Calculated properties

clean TiN(100), surface Ti atom (bonded to 5 N, and to Br of the adsorbate; level with the adsorbate-free surface's top heavy atom; one of 4 alike) beside intact adsorbed SiBr4, areal coverage of 0.86 per square nanometer by r²SCAN+rVV10 (remark: partly dissociated, with a bond stretched by over 18%; at best metastable, as a reacted form is lower) => Ti-N bond length (min) 2.07 Å, longest Ti–N bond length 2.24 Å, r(Ti_surf–Br_ads) 2.60 Å